Calculated properties

formula & space group & case & theory & remark & static dielectric constant \\
\hline
calcium cadmium phosphide CaCd2P2 & P-3m1 & +1% biaxial strain in the (0001) plane & PBEsol & doubtful & 22.8 \\
rubidium tin oxide Rb2Sn2O3 & R-3m & +2.4% shear strain between [1-100] and [0001] & PBEsol & doubtful & 10.6 \\